First-principles data

Mg2HgTe3 (magnesium mercury telluride) (space group I-4m2, no. 119), temperature: 300
functional: DFT (r2SCAN)
lattice thermal conductivity along c at 300 K by the Boltzmann equation in r2SCAN: 0.89 W/(m K)

CoTiSe (cobalt titanium selenide) (space group F-43m, no. 216), spin-unpolarized
functional: DFT (r2SCAN)
density: 6.93 g/cm³
cohesive energy: 4.41 eV/atom
states at Fermi level: 1.263 per eV per atom

Zn3GaAl4 (space group P3m1)
functional: DFT (r2SCAN)
magnetic moment: 0.00 μB per atom

Sr2AuO3 (space group C2/m), gap: HSE06, wavelength: 589, thickness: 500
functional: an independent-particle absorption spectrum with spin-orbit coupling (r2SCAN, with HSE06's shift)
calculated height of the onset of absorption above the band gap with spin-orbit coupling: 0.10 eV
refractive index at 589 nm with spin-orbit coupling: 3.06
birefringence at 589 nm with spin-orbit coupling: 1.898

ZnTiWO6 (space group P3)
functional: hybrid DFT (HSE06)
static dielectric constant: 30.3

Ge3SiO8 (space group Cmmm, no. 65), (0 1 0) facet
functional: DFT (r2SCAN)
ionization energy: 8.17 eV

RuSeS (space group P213, no. 198), temperature: 300, mass of: Ru, mass: 192.2
functional: Boltzmann equation in the hybrid HSE06, with Ru's mass set to 192.2
mean lattice thermal conductivity at 300 K by the Boltzmann equation in HSE06, with one element's mass changed: 31.73 W/(m K)
lattice thermal conductivity in its best direction at 300 K by the Boltzmann equation in HSE06, with one element's mass changed: 31.73 W/(m K)
lattice thermal conductivity in its worst direction at 300 K by the Boltzmann equation in HSE06, with one element's mass changed: 31.73 W/(m K)
ratio of the best direction's lattice thermal conductivity to the worst's at 300 K by the Boltzmann equation in HSE06, with one element's mass changed: 1.00
mean lattice thermal conductivity with one isotope of each element at 300 K by the Boltzmann equation in HSE06, with one element's mass changed: 35.58 W/(m K)
mean width of the phonons, as a share of their frequency, at 300 K by the Boltzmann equation in HSE06, with one element's mass changed: 0.24 %

Pr-Au-In compound PrAu3In2 (space group P63/mmc, no. 194), wavelength: 633, thickness: 10
functional: PBEsol, from the optical spectrum
plasma energy of the free electrons: 4.04 eV

Ru3CoSb9Te3 (space group R-3, no. 148), (10-11) facet, spin-unpolarized
functional: DFT (r2SCAN)
remark: may be polar
surface energy: 0.78 J/m²

Ba3ReN3 (barium rhenium nitride) (space group P63/m, no. 176)
functional: DFT (r2SCAN)
volume: 23.9 Å³ per atom

LiYH4 (lithium yttrium hydride) (space group I41/a, no. 88), (1 0 0) facet
functional: DFT (r2SCAN)
surface energy: 0.67 J/m²

HfWRe2N6 (space group Amm2)
functional: DFT (r2SCAN)
volume: 11.4 Å³ per atom

La-Bi compound LaBi2 (space group C2/m, no. 12)
functional: anisotropic Eliashberg theory in r2SCAN
superconducting temperature by anisotropic Eliashberg theory in r2SCAN: 0.5 K

TiZnRbOF5 (space group Imma, no. 74)
functional: PBE0
calculated band gap: 5.77 eV

TmPd2Sn (space group Fm-3m)
functional: DFT (r2SCAN)
width of the hyperbolic range of photon energy: 0.00 eV
chroma C*: 28
lightness L*: 80
redness a*: -8
yellowness b*: 27
least plasma energy over polarisations: 4.76 eV

YBi3O6 (yttrium bismuth oxide) (space group Ia-3, no. 206)
functional: hybrid DFT (HSE06)
calculated band gap: 3.57 eV